Calculated properties

formula  space group  case  functional  result
tetragonal TaMnPt2  I4/mmm  Nb substitutional on Ta (Nb_Ta), substitution level 1/9  PBEsol  lattice constant a 3.860 Å; lattice constant c 7.899 Å; mean distance from the doped site to its 12 nearest neighbours 2.750 Å; change in volume per atom 0.046 %
tetragonal ordered Mg0.25Cd0.25Hg0.5S  I-42m  Zn substitutional on Cd (Zn_Cd), substitution level 1/8  r2SCAN  lattice constant a 5.847 Å; lattice constant c 11.59 Å; mean distance from the doped site to its 4 nearest neighbours 2.361 Å; change in volume per atom -0.792 %
monoclinic Hf3Rh2NiInAl2  Cm  -  r2SCAN  lattice constant a 7.348 Å; lattice constant b 12.64 Å; lattice constant c 3.271 Å
trigonal CaRu2O6  P-31m  -  PBEsol  lattice constant a 5.202 Å; lattice constant c 4.761 Å; density 5.034 g/cm³; mean distance to the nearest neighbour 1.977 Å; mean distance from O to its 2 nearest neighbours 1.925 Å
TaW3S2Se6  Pmm2  Te substituting for Se (site 1 of 3), 1 in 12  r²SCAN+rVV10  lattice constant a 3.322 Å; lattice constant b 12.95 Å; lattice constant c 5.756 Å; mean distance from the doped site to its 3 nearest neighbours 2.707 Å; change in volume per atom 1.579 %
tetragonal PdZnIn4  P4/mmm  Tl substitutional on In (Tl_In), substitution level 1/16  r2SCAN  lattice constant a 4.566 Å; lattice constant c 6.488 Å; mean distance from the doped site to its 10 nearest neighbours 3.087 Å; change in volume per atom 0.788 %
monoclinic InGa2As2Sb  Cm  -  r2SCAN  lattice constant a 13.94 Å; lattice constant b 4.219 Å; lattice constant c 5.981 Å
orthorhombic YbNi2Si2  Fmmm  -  PBEsol  lattice constant a 5.497 Å; lattice constant b 5.507 Å; lattice constant c 9.522 Å; density 7.986 g/cm³; mean distance to the nearest neighbour 2.418 Å; mean distance from Ni to its 4 nearest neighbours 2.272 Å